Crystal, System, Method, Remark, Result
gaseous InH, name: indium monohydride, ωB97M-V without VV10//ωB97X-D3(BJ), not checked against measurements, isotropic static electronic polarizability 7.65 Å³
amorphous In2O3, "O atom (of a hydroxyl; neighbours In at 2.14 Å (which has 6 O), In at 2.17 Å (6 O), In at 2.20 Å (5 O); H at 1.044 Å; 1.04 Å from the defect) at interstitial H (charge +1; as a hydroxyl; nearest metals In at 2.5 Å, In at 2.6 Å, In at 2.7 Å, In at 2.7 Å and In at 2.7 Å)", DFT (r2SCAN), "such values missed their lab check; a learned potential made the glass; the sign means little, as η is near 1", ¹⁷O NMR quadrupolar coupling parameter C_Q -2.82 MHz; electric field gradient asymmetry parameter 0.98